DFT results

At the rev-vdW-DF2//r2SCAN+rVV10 level, β-phase Si3N4(0001) with 6.0 NH2 and 6.0 NH per square nanometre and H2O adsorbed on it (coverage 0.67 per nm², intact) (remark: not checked against measurements) shows a binding energy to the surface (negative if bound) of -0.47 eV.
At the RPBE-D3//r2SCAN+rVV10 level, CNMe adsorbed on hydroxylated α-Al2O3(0001), with 15.3 bridging OH per nm² (coverage 0.73 per nm², intact) (remark: not checked against measurements) shows a binding energy to the surface (negative if bound) of -0.44 eV.
At the RPBE-D3//r2SCAN+rVV10 level, HfCl4 adsorbed on bare zinc-blende ZnS(110) (coverage 0.82 per nm², intact) (remark: the same calculation in r2SCAN+rVV10 missed its lab check) shows a binding energy to the surface (negative if bound) of -0.87 eV.
At the optB88-vdW//rev-vdW-DF2 level, SiCl4 on Ru(0001) (remark: the same calculation in rev-vdW-DF2 missed its lab check) shows a ΔE_ads (negative for stable adsorption) of -0.63 eV and a formation energy taking HCl(g), SiH4(g) and H2(g) as reference states of -3.89 eV.
At the r2SCAN+rVV10 level, AlEt3 adsorbed on bare monoclinic HfO2(-111) (coverage 0.76 per nm², intact) (remark: not checked against measurements; counts from the monomer, though the vapour can be largely dimers) shows a binding energy to the surface (negative if bound) of -2.72 eV.
At the rev-vdW-DF2 level, SiH3(NEt2) adsorbed on TiN(111), with a full layer of NH in the places of the next N (coverage 1.08 per nm², intact) (remark: not checked against measurements; an idealized termination) shows a binding energy to the surface (negative if bound) of -0.52 eV.
According to HSE06-D3//r2SCAN+rVV10, Ti(OiPr)4 adsorbed on bare Ge(100), with buckled dimers (p(2×2)) (coverage 0.39 per nm², intact) (remark: the same calculation in r2SCAN+rVV10 missed its lab check) has a binding energy to the surface (negative if bound) of -2.02 eV.
According to r2SCAN+rVV10, O2 adsorbed on a free monolayer of MoS2, with one top S in 16 missing (coverage 0.72 per nm², intact) (remark: not checked against measurements) has a binding energy to the surface (negative if bound) of -2.21 eV.
According to RPBE//rev-vdW-DF2, CH3OH adsorbate on TaSi2(10-12), Si-terminated (remark: the same calculation in rev-vdW-DF2 missed its lab check) has a ΔE_ads (negative for stable adsorption) of -0.04 eV and a formation energy taking CH4(g), H2O(g) and H2(g) as reference states of 1.24 eV.
At the optB88-vdW//rev-vdW-DF2 level, CH2NH on Ir(111) (remark: the same calculation in rev-vdW-DF2 missed its lab check) shows a ΔE_ads (negative for stable adsorption) of -1.81 eV and a formation energy taking CH4(g), NH3(g) and H2(g) as reference states of 0.54 eV.
At the rev-vdW-DF2 level, SiF3CH3 adsorbed on Si-terminated TiSi2(111) (Strukturbericht C54) (remark: this method missed its lab check) shows a ΔE_ads (negative for stable adsorption) of -0.27 eV and a reaction energy of formation from gaseous CH4, SiH4, HF and H2 of -4.14 eV.
At the rev-vdW-DF2 level, Al(C2H5)2Cl on Al-terminated θ-CuAl2(001) (remark: this method missed its lab check) shows a ΔE_ads (negative for stable adsorption) of -1.50 eV and a formation energy ΔEf with respect to solid aluminum and gaseous CH4, HCl and H2 of 0.23 eV.
According to r2SCAN+rVV10, RuO4 adsorbed on Si(111), with one H on each top Si atom (coverage 0.87 per nm², intact) (remark: not checked against measurements; at best metastable, as a reacted form is lower in r2SCAN+rVV10; a bond of the surface opens) has a binding energy to the surface (negative if bound) of -2.60 eV.
According to rev-vdW-DF2, NMe3 adsorbed on bare Mo(110) (coverage 0.89 per nm², intact) (remark: the same calculation in r2SCAN+rVV10 missed its lab check) has a binding energy to the surface (negative if bound) of -1.18 eV.
At the ωB97M-V//r2SCAN+rVV10 level, W(CO)6 adsorbed at the fluorinated (-111) face of monoclinic ZrO2, 18.0 F per square nanometre (coverage 0.75 per nm², intact) (remark: not checked against measurements; the surface is metastable, as it has a lower form; a bond of the surface opens) shows a binding energy to the surface (negative if bound) of -0.74 eV.
At the optB88-vdW//rev-vdW-DF2 level, SiHCl3 adsorbate on Mo3Si(110), Si-terminated (remark: the same calculation in rev-vdW-DF2 missed its lab check) shows a ΔE_ads (negative for stable adsorption) of -0.56 eV and a formation energy taking HCl(g), SiH4(g) and H2(g) as reference states of -3.06 eV.
According to vdW-DF2, atomic F adsorbed on bare Cu(110) (coverage 0.93 per nm²) (remark: the same calculation in r2SCAN+rVV10 missed its lab check) has a binding energy to the surface (negative if bound) of -4.17 eV and an energy of adsorption from half an isolated F2 molecule of -3.25 eV.
At the RPBE//rev-vdW-DF2 level, Si3H8 on a NiSi(010) surface terminated by both Ni and Si atoms (indexed with b < a < c) (remark: the same calculation in rev-vdW-DF2 missed its lab check; an adsorbate has partly split; some starts fell apart, so it may be short-lived) shows a ΔE_ads (negative for stable adsorption) of -0.45 eV and a formation energy with SiH4(g) and H2(g) as reference states of -0.25 eV.
According to RPBE//rev-vdW-DF2, RhCl(CO)2 adsorbed on B-precovered Rh(111) with 23.8 B atoms per nm² (1.01 nm² cell) (remark: the same calculation in rev-vdW-DF2 missed its lab check on clean surfaces; the surface itself rearranges; an adsorbed state may be short-lived; it may split as it lands; the layer has a lower arrangement that the search missed) has a ΔE_ads (negative for stable adsorption) of -2.65 eV and a shift in adsorption energy vs. the clean surface (positive if weaker) of -0.73 eV.
At the r2SCAN+rVV10 level, aniline adsorbed on fluorinated bixbyite Y2O3(111), with 3.1 bridging F per nm² (coverage 0.52 per nm², intact) (remark: not checked against measurements) shows a binding energy to the surface (negative if bound) of -1.78 eV.
According to HSE06-D3//r2SCAN+rVV10, H2S/TiO2-terminated tetragonal SrTiO3(001) (clean) (coverage 0.83 per nm², intact) (remark: not checked against measurements; the real surface's reconstruction is left out) has a binding energy to the surface (negative if bound) of -0.77 eV.
According to HSE06-D3//r2SCAN+rVV10, Y(EtCp)3 adsorbed on α-cristobalite SiO2(101) with 4.9 single silanols per nm² (coverage 0.61 per nm², intact) (remark: the same calculation in r2SCAN+rVV10 missed its lab check) has a binding energy to the surface (negative if bound) of -1.39 eV.
According to HSE06-D3//r2SCAN+rVV10, acetic acid adsorbed on 4H-SiC(0001), with one OH on each top Si atom (coverage 1.02 per nm², intact) (remark: not checked against measurements; an idealized termination) has a binding energy to the surface (negative if bound) of -0.61 eV.
According to rev-vdW-DF2, adsorbed methanol (MeOH) on the bare (110) facet of NiAl (coverage 1.08 per nm², intact) (remark: the same calculation in r2SCAN+rVV10 missed its lab check) has a binding energy to the surface (negative if bound) of -0.72 eV.
At the vdW-DF2 level, HF adsorbed on θ-TaN(0001), with a full layer of NH in the places of the next N (coverage 1.12 per nm², intact) (remark: not checked against measurements; an idealized termination) shows a binding energy to the surface (negative if bound) of -0.32 eV.
At the RPBE-D3//r2SCAN+rVV10 level, MeOH adsorbed on fluorinated rutile TiO2(110), with 5.2 terminal F and 5.2 bridging F per nm² (coverage 0.87 per nm², intact) (remark: not checked against measurements; depends on the slab's thickness; the surface is metastable, as it has a lower form) shows a binding energy to the surface (negative if bound) of -0.25 eV.
According to HSE06-D3//r2SCAN+rVV10, Si(OEt)4 adsorbed on fluorinated wurtzite ZnO(10-10), with 11.9 F per nm² (coverage 0.50 per nm², intact) (remark: not checked against measurements; the surface is metastable, as it has a lower form; a bond of the surface opens) has a binding energy to the surface (negative if bound) of -1.66 eV.
At the rev-vdW-DF2 level, ethanoic acid adsorbed on the clean (110) face of RuAl (coverage 1.00 per nm², intact) (remark: the same calculation in r2SCAN+rVV10 missed its lab check) shows a binding energy to the surface (negative if bound) of -0.89 eV.
According to ωB97M-V//r2SCAN+rVV10, AlMe2Cl on clean GaSb(110) (coverage 0.63 per nm², intact) (remark: the same calculation in r2SCAN+rVV10 missed its lab check; counts from the monomer, though the vapour can be largely dimers) has a binding energy to the surface (negative if bound) of -1.44 eV.
At the r2SCAN+rVV10//rev-vdW-DF2 level, Al(acac)Cl2 on the Al/Sc-terminated Al3Sc(111) surface (acac: acetylacetonate) (remark: the same calculation in rev-vdW-DF2 missed its lab check) shows a ΔE_ads (negative for stable adsorption) of -1.92 eV and an E_form (ref. Al(s), CH4(g), H2O(g), HCl(g), H2(g)) of -0.35 eV.
According to r2SCAN+rVV10, MoO2Cl2 on an initially clean (100) surface of Si0.5Ge0.5 with tilted (buckled) dimers in a p(2×2) arrangement (coverage 0.82 per nm², intact) (remark: this method missed its lab check; one random arrangement of the alloy; at best metastable, as a reacted form is lower in r2SCAN+rVV10) has a binding energy to the surface (negative if bound) of -2.28 eV.
According to HSE06-D3//r2SCAN+rVV10, GaCl3 adsorbed on fluorinated bixbyite In2O3(111), with 10.1 F per nm² (coverage 0.56 per nm², intact) (remark: not checked against measurements; one of several forms of this termination; counts from the monomer, though the vapour can be largely dimers; a bond of the surface opens) has a binding energy to the surface (negative if bound) of -2.24 eV.